- zincblende gallium(III) arsenide [F-43m, #216], pair made of Si on the As site and a Ga vacancy, charge -1, spin 1/2, about Cs symmetry, nucleus: As with 3 Ga at 2.46 Å, with the most spin: r2SCAN on HSE06 geometries (remark: this charge is never the stable one; the isotropic part lacks core polarization; in a test radical the isotropic part was over 25% off the all-electron value) isotropic part of the ⁷⁵As hyperfine interaction 290 MHz, axial hyperfine interaction parameter b for ⁷⁵As (where A∥ = a + 2b) 182 MHz